Simulation summary

When UCoH6 in R-3m is calculated with r2SCAN, the volume is 7.8 Å³/atom.
We ran r2SCAN on Sc2VInC in P4/mmm and found that its colour CIELAB (L*) is 75, its colour CIELAB (a*) is 0.00, its colour CIELAB (b*) is 0.00 and its colour CIELAB (C*) is 0.00.
We ran r2SCAN+rVV10 on gallium bismuthide (GaBi) in P21/m and found that its mean Bader basin volume (Ga) is 19.7 Å³ and its mean Bader basin volume (Bi) is 32.4 Å³.
We ran r2SCAN on Sc2ZrZn5 in Amm2 and found that its reflectance (450 nm) is 47 %, its reflectance (550 nm) is 50 %, its reflectance (633 nm) is 55 % and its reflectance (650 nm) is 56 %.